Computed values

Q³ α-cristobalite SiO₂(101) surface (4.9 SiOH nm⁻²), band of the antisymmetric Si-O stretch of OH bonded to Si (one mode per cell) at the reacting site before the step Si-O-H* + HfCl4 → Si-O-HfCl3* + HCl (earlier: SiCl4 binds at O-H and loses Cl as HCl, then H2O replaces the grafted group's Cl with OH, releasing HCl (three times)), A_cell = 1.6 nm²; DFT-PBEsol (remark: not checked against measurements); infrared intensity (per cell, field normal to the surface): 34 km/mol